With HSE06, we obtain for trigonal MnInPuCl₆ (space group P3̄1c) a calculated E_gap of 3.15 eV.
With HSE06, we obtain for triclinic C₁₀H₉ClN₂O₆ (space group P1̄) a calculated E_gap of 3.90 eV.
With HSE06, we obtain for orthorhombic BiMn₂O₂(PO₄) (space group Pnma) a calculated E_gap of 3.34 eV.
With r2SCAN, we obtain for monoclinic CaMgAuAl (space group C2/m) a calculated E_gap of 0.00 eV.
Calculations on rhombohedral AgNiF₂ (space group R3̄m) with HSE06 yield a calculated E_gap of 0.00 eV.
Calculations on cubic Cu₃(PF₆)F₆ (space group Im3̄m) with HSE06 yield a calculated E_gap of 0.65 eV.
Calculations on orthorhombic Cs₃AlSb₂ (space group Ibam) with HSE06 yield a calculated E_gap of 1.23 eV.
Calculations on rhombohedral K₃Bi₃SnO₈ (space group R3̄m) with HSE06 yield a calculated E_gap of 2.31 eV.